Calculations on a neutral K vacancy in KAgO2 (Pmmm) (32-atom cell, from the pure elements) with r2SCAN meta-GGA yield an energy of formation of 3.91 eV.
Calculations on Hf2 S8 Sn1 Ti1 (No. 12) with rVV10 yield a CBM effective mass of 0.55 m_0.
Calculations on a neutral In vacancy (next to 4 In and 8 Sn) in In3Sn5 (Pmmm) (32-atom cell, Sn-rich) with HSE06 hybrid DFT (remark: doubtful: it includes the strain energy of another functional's geometry) yield an energy of formation of 0.54 eV.
With rMS-RPBEl, we obtain for Mo5 Nb2 Ti2 (No. 71) (remark: doubtful: it includes the strain energy of another functional's geometry) a mixing enthalpy with respect to I4/mmm Nb4Mo5 and I4/mmm Ti4Mo5 of 4.433 meV per atom.
With r2SCAN meta-GGA, we obtain for Ru3 Ta5 (No. 123) a cell volume per atom of 16.3 A^3/atom.
With DFT (PBEsol), we obtain for the neutral strontium vacancy in Au4 Si3 Sr2 Zn1 (No. 115) (30-atom cell, μ_i = μ_i(pure element)) an energy of formation of 3.53 eV.
With DFT (PBEsol), we obtain for a film, in (101) orientation, of Ag2 In1 (parent-cubic {610} orientation, thickness of about 8 Å, with replacement of the outermost indium by bismuth) a WF of 4.20 eV.
With PET-MAD-S 1.6 (machine-learned potential), we obtain for AgZn2GaS4 (I-42m) a single-crystal elastic constant C44 of 35.13 GPa, a ν (Hill average) of 0.336, a polycrystalline longitudinal elastic wave velocity v_l of 4.839 km s⁻¹, an aggregate shear-wave velocity V_S of 2.407 km s⁻¹ and a Debye temperature Θ_D from the average sound velocity of 293.7 K.